Compound; Symmetry; System; Method; Remark; Result
α-quartz SiO2; P3221; Al on Si's site next to B on Si's site, charge -1, spin 1/2, about C1 symmetry, nucleus: O with 1 Si at 1.57 Å and 1 Al at 1.70 Å, 2.84 Å from the atom with the most spin; HSE; HSE06, which gave the structure, may spread the hole too far; "isotropic hyperfine parameter a for ¹⁷O -1.47 MHz; ¹⁷O dipolar hyperfine coupling T (A∥ = a_iso + 2T) -4.80 MHz; quadrupolar coupling constant χ of oxygen-17 -3.74 MHz; EFG asymmetry parameter η 0.41; local spin population from Voronoi analysis 0.025 electrons; atomic p spin population ρ_p (PAW sphere) 0.023 electrons"
monoclinic hafnia; P21/c; Si substituting for Hf, charge +1, spin 1/2, about C1 symmetry, nucleus: O with 3 Hf at 2.04 to 2.14 Å, 2.71 Å from the atom with the most spin; HSE; -; "isotropic hyperfine parameter a for ¹⁷O -5.54 MHz; ¹⁷O dipolar hyperfine coupling T (A∥ = a_iso + 2T) -5.20 MHz; quadrupolar coupling constant χ of oxygen-17 0.63 MHz; EFG asymmetry parameter η 0.87; local spin population from Voronoi analysis 0.029 electrons; local s-channel spin population (PAW-sphere projection) 0.001 electrons"
corundum (aluminum oxide); -; N–vacancy complex (N_O–Vac_O), charge 0, spin 1/2, about C1 symmetry, nucleus: O with 4 Al at 1.86 to 1.99 Å, 1.94 Å from the atom with the most spin, mean of 2 alike; r2SCAN on HSE06 geometries; in a test radical the isotropic part was over 25% off the all-electron value; "isotropic hyperfine parameter a for ¹⁷O -19.3 MHz; ¹⁷O dipolar hyperfine coupling T (A∥ = a_iso + 2T) -4.69 MHz"
InGaZnO4; P2/m; Ir on Ga's site, Ga and Zn ordered in rows, charge +3, spin 1/2, about Cs symmetry, nucleus: O with 1 Ir at 1.79 Å, 1 Ga at 2.10 Å and 1 Zn at 2.22 Å, 1.79 Å from the atom with the most spin, mean of 2 alike; HSE; -; "isotropic hyperfine parameter a for ¹⁷O -14.4 MHz; ¹⁷O dipolar hyperfine coupling T (A∥ = a_iso + 2T) -27.0 MHz; quadrupolar coupling constant χ of oxygen-17 7.66 MHz; EFG asymmetry parameter η 0.77; local spin population from Voronoi analysis 0.145 electrons; local s-channel spin population (PAW-sphere projection) 0.003 electrons"
wurtzite ZnO; P63mc; Si on Zn's site next to a vacancy of Zn, charge +2, spin 1, about Cs symmetry, nucleus: O with 3 Zn at 1.88 to 1.92 Å, 3.44 Å from the atom with the most spin; HSE; -; "isotropic hyperfine parameter a for ¹⁷O -4.65 MHz; ¹⁷O dipolar hyperfine coupling T (A∥ = a_iso + 2T) -3.31 MHz; quadrupolar coupling constant χ of oxygen-17 2.67 MHz; EFG asymmetry parameter η 0.01; local spin population from Voronoi analysis 0.042 electrons; local s-channel spin population (PAW-sphere projection) 0.001 electrons"
monoclinic HZO; Pc; Cu substituting for Hf, polar orthorhombic phase, Hf and Zr in alternate (001) planes, charge -1, spin 1, about C1 symmetry, nucleus: O with 1 Cu at 2.07 Å, 2 Zr at 2.14 to 2.28 Å and 1 Hf at 2.25 Å, 2.07 Å from the atom with the most spin; DD-PBE0 on HSE06 geometries; -; "isotropic hyperfine parameter a for ¹⁷O -22.3 MHz; ¹⁷O dipolar hyperfine coupling T (A∥ = a_iso + 2T) -10.8 MHz; quadrupolar coupling constant χ of oxygen-17 -2.77 MHz; local spin population from Voronoi analysis 0.125 electrons"
monoclinic zirconium dioxide; P21/c; C substituting for O, charge -1, spin 1/2, on the O site with 4 Zr at a mean 2.21 Å, about C1 symmetry, nucleus: O with 4 Zr at 2.16 to 2.25 Å, 2.69 Å from the atom with the most spin; PBEsol on HSE06 geometries; this charge is never the stable one; "isotropic hyperfine parameter a for ¹⁷O -6.98 MHz; ¹⁷O dipolar hyperfine coupling T (A∥ = a_iso + 2T) -5.90 MHz; quadrupolar coupling constant χ of oxygen-17 -0.68 MHz; local spin population from Voronoi analysis 0.039 electrons"
bixbyite In2O3; Ia-3; interstitial F next to interstitial H, charge +1, spin 1/2, about C1 symmetry, nucleus: O with 4 In at 2.09 to 2.40 Å, 2.45 Å from the atom with the most spin; DD-PBE0 on HSE06 geometries; the defect's images may have set the spin's place; "isotropic hyperfine parameter a for ¹⁷O -27.0 MHz; ¹⁷O dipolar hyperfine coupling T (A∥ = a_iso + 2T) -67.0 MHz; quadrupolar coupling constant χ of oxygen-17 -7.04 MHz; local spin population from Voronoi analysis 0.412 electrons"
rutile titanium dioxide; P42/mnm; Cu substituting for Ti, charge +2, spin 5/2, about C1 symmetry, nucleus: O with 3 Ti at 1.92 to 2.09 Å, 3.49 Å from the atom with the most spin, mean of 2 alike; DD-PBE0 on HSE06 geometries; a lower, rearranged state exists; "isotropic hyperfine parameter a for ¹⁷O -2.47 MHz; ¹⁷O dipolar hyperfine coupling T (A∥ = a_iso + 2T) 1.40 MHz; quadrupolar coupling constant χ of oxygen-17 -1.70 MHz; local spin population from Voronoi analysis 0.078 electrons"